Within PBEsol, Cu diffusion along the Σ13 (510)[001] symmetric tilt grain boundary in fcc Al (remark: the same calculation in r2SCAN missed its lab check; may depend on the cell's width) is found to have a migration energy of the Cu interstitial or interstitialcy along [1-50] of 1.37 eV.
Cu diffusion along the coincidence interface of Ru(0001) with Ti(0001) (matched at 16:13 surface cells, rotated by 13.9°, Ti strained by 2.2% and 2.2%) was studied in r2SCAN (remark: this method missed its lab check; an idealized interface; metastable, as the host can rebuild around the defect), where its migration energy of the Cu interstitial or interstitialcy along [2-1-10] equals 1.63 eV and its migration energy of the Cu interstitial or interstitialcy along [01-10] equals 1.63 eV.